Within RPBE//rev-vdW-DF2, the dissociation of adsorbed SiF2N(CH3)2 into adsorbed N(CH3)2 and SiF2 on the Si-terminated C54 TiSi2(111) surface is found to have an activation barrier from the adsorbed reactant of 0.71 eV.

Within rev-vdW-DF2, SiIN(C(CH3)(NCH(CH3)2))(CH(CH3)2) adsorbed at the NiSi(111) facet with mixed nickel and silicon termination (remark: the surface itself rearranges) is found to have a shortest bond from adsorbate C to surface Si of 2.01 Å, a shortest bond from adsorbate N to surface Si of 1.76 Å, a shortest bond from adsorbate Si to surface Ni of 2.24 Å, a shortest bond from adsorbate Si to surface Si of 2.32 Å, a C-C bond length within the adsorbate of 1.53 Å and a longest C-N bond length within the adsorbate of 1.60 Å.

An ordered monolayer of the carboxylic acid C7H6O2 (R-COOH → RCOO* + H*, R = phenyl, H* on a surface anion) on bare α-Al2O3(0001) (5.11 molecules per nm², 2 per cell) was studied in BEEF-vdW on rev-vdW-DF2 geometries (remark: this kind of calculation missed its lab check; such changes were mostly too negative), where its change in work function on coating (the step in the vacuum level, with no band bending) equals -1.64 eV.

Within PW6B95-D3(BJ)//ωB97X-D3(BJ), the gas-phase reaction CoCp(CO) + SiH(OSiH3)3 → CoH(Si(OSiH3)3)Cp(CO) (second reactant: a molecular model of a hydride; surface modeled: silica) (remark: not checked against measurements; the bond is only partly broken in the product) is found to have a reaction enthalpy at 298 K of -72.5 kJ/mol.

gaseous TiCl2(OH)2 (name: dichlorodihydroxotitanium) was studied in binary-encounter-Bethe (BEB) theory on Hartree-Fock orbitals with an ωB97M-V threshold (remark: not checked against measurements; Hartree-Fock's electronic state may differ from DFT's), where its peak total electron-impact ionization cross section equals 12.3 Å² and its electron energy at the peak of the ionization cross section equals 81 eV.

An O atom (bonded to 3 In at 2.05 to 2.12 Å) in low-density non-crystalline InGaZnO4 (mass density 4.75 g/cm³) (melt-quench model no. 8, without defects) was studied in r2SCAN with semicore states (remark: such values missed their lab check; a learned potential made the glass), where its quadrupole coupling C_Q of ¹⁷O equals 4.49 MHz.

A free-standing 0.42 nm thick (110) film of IrAl [Pm-3m] (2 atomic layers) was studied in RPBE on rescaled r2SCAN geometries (remark: this method missed its lab check on elements' work functions), where its work function equals 4.89 eV.

aqueous In-O scission with H2O2 as the etching species (no O-O cleavage, In(OH)F(H2O)-OIn(OH)2(H2O) cluster for In2O3) (3 additional explicit H₂O, etchant at 1 mol L⁻¹, path starting with binding of the new group at the metal center) was studied in ωB97M-V/SMD//B3LYP-D4 (remark: this method missed its lab check; the metal has fewer neighbors than in many solids, so may react far more easily than its film; the metal may hold too few waters; ωB97M-V's barriers on metals are below measured ones; forms with a further bridge, which can be much lower, were left out), where its Gibbs energy barrier at 25 °C (largest rise from the reactants or any minimum reached first) equals 53.3 kJ/mol and its log10 of the Eyring rate per bond in s⁻¹ (25 °C, 1 mol/L of etchant) equals 3.4.

Within r²SCAN, H hopping between interstitial positions in Ti2AlN [#194] (highest saddle point along the three-dimensional migration path, H with 1 N in its first coordination shell) is found to have a shortest H-N distance of 1.07 Å, a distance of H from the nearest ideal N site of 0.97 Å and a length of H's hop of 4.08 Å.

Within GGA-PBEsol, interstitial O in a stack of monoclinic HfO2(010) between Mo(110) electrodes (1.4 Å from the electrode's outer plane at interface 2, 9.4×10¹³ per cm²) (remark: one site in one model) is found to have a number of Bader electrons that the electrode gains from the defect of -0.79 and a Bader charge of the O atom of -1.27 e.

Within r2SCAN on r2SCAN+rVV10 geometries, an F atom (in F5W; bonded to W; one of 5 alike) of reacted WF6 (split into F5W (on O) and F (on Si)) on dried amorphous SiO2 substrate with exposed, strained silicon sites and 1.4 × 10¹⁴ free OH groups per cm² (adsorbate coverage of 0.69 per nm²) (remark: one small patch, and a learned potential made the glass; the surface is metastable, as it has a lower form; other products may be lower) is found to have a Bader charge of F (ground state) of -0.58 e and a range of the initial-state F 1s shifts over the like atoms (highest less lowest) of 0.53 eV.

Within PBE0-D3(BJ)//ωB97X-D3(BJ), dissociative electron attachment to gas-phase NbF2Cl3 yielding F⁻ and NbFCl3 (remark: not checked against measurements) is found to have a thermochemical threshold energy at 0 K of 1.40 eV.